First-principles data

compound	symmetry	system	method	remark	result
CSi3	No. 12	-	PBEsol	-	electronic density of states near the Fermi level (within about 0.4 eV) 0.167 states/eV per atom
Ti2Cu	No. 139	gold substitutional on copper, 20% Au substitution	r2SCAN	-	electronic density of states near the Fermi level (within about 0.4 eV) 0.657 states/eV per atom
Ti4CN	No. 65	tungsten substitutional on titanium (next to 2 C and 1 N), 1/16 substitution	PBEsol	-	electronic density of states near the Fermi level (within about 0.4 eV) 0.530 states/eV per atom
NbW3S8	No. 187	-	GFN1-xTB (tight binding)	-	electronic density of states near the Fermi level (within about 0.4 eV) 0.258 states/eV per atom
Ti2NbCN2	No. 164	tantalum substitutional on niobium, 25% Ta substitution	PBE	-	electronic density of states near the Fermi level (within about 0.4 eV) 0.375 states/eV per atom
LiMnAs	No. 129	tin substitutional on arsenic, 25% Sn substitution	PBE	not the ground state	electronic density of states near the Fermi level (within about 0.4 eV) 0.500 states/eV per atom; spin polarisation near the Fermi level -9.90 %; M_tot per cell 9.086 Bohr magnetons; largest atomic spin magnetic moment 2.476 Bohr magnetons
WC-type niobium(III) nitride	-	neutral vacancy on the niobium sublattice, 36-site supercell	PW91	-	electronic density of states near the Fermi level (within about 0.4 eV) 0.204 states/eV per atom
MoReS2Te2	No. 44	arsenic substitutional on tellurium (next to 2 Mo and 1 Re), 1/8 substitution	PBE	-	electronic density of states near the Fermi level (within about 0.4 eV) 0.366 states/eV per atom
MoSi2-type Cr2Al	-	silicon substitutional on aluminum, 11.1% Si substitution	AM05	-	electronic density of states near the Fermi level (within about 0.4 eV) 0.763 states/eV per atom
Ge2SbGaTe5	P3m1	Br substituting for Te (next to 6 Ge), 20% Br	LDA	doubtful: the average over energy may be far from the value at the Fermi level itself, and can even change the other way	electronic density of states near the Fermi level (within about 0.4 eV) 0.239 states/eV per atom
β-Bi2Pd	-	neutral bismuth-on-palladium antisite, biaxial ε∥ = -1.2% on (001), 27 atoms/cell	PBE+D3(BJ)	-	electronic density of states near the Fermi level (within about 0.4 eV) 0.433 states/eV per atom
MoSiC2	No. 186	-	PBE	doubtful: the average over energy may be far from the value at the Fermi level itself, and can even change the other way	electronic density of states near the Fermi level (within about 0.4 eV) 0.511 states/eV per atom